Computed values

* NbSiSe (space group P4/nmm, tetragonal): DFT-r2SCAN density of states within about 0.4 eV of the Fermi level 0.413 states/eV per atom
* V4MoW3 (space group Fmmm): HSEsol density of states within about 0.4 eV of the Fermi level 0.721 states/eV per atom, highest zone-centre vibration of the computed cell 320.9 cm⁻¹, energy of mixing from VMo and VW in the Cmmm structure 1.018 meV/atom